First-principles data

crystal	system	theory	remark	result
ZrO2 (polar orthorhombic Pca2₁) doped with Ba on 3.12% of the cation sublattice and charge-balanced by vacancies on 1.56% of O sites	clamped to the polar phase's (111) plane at -2% biaxial strain, in its own lowest orientation, one quasi-random Zr31BaO63 cell	LDA	not checked against measurements	energy above the polar Pca2_1 film 0.0 meV per formula unit
SiF surface species on a NiSi2(111) slab with silicon termination	-	optB88-vdW//rev-vdW-DF2	the same calculation in rev-vdW-DF2 missed its lab check	formation energy relative to HF(g), SiH4(g) and H2(g) -1.04 eV